PBEsol predicts that ordered InI<sub>0.5</sub>Br<sub>0.5</sub> [Amm2] (SL with (m, n) = (3, 3)) has a density of 5.569 g/cm³, a mean distance to the nearest neighbour of 3.101 Å, a lattice constant a of 13.76 Å, a lattice constant b of 4.614 Å, a lattice constant c of 12.30 Å and a mean distance from I to its 5 nearest neighbours of 3.344 Å.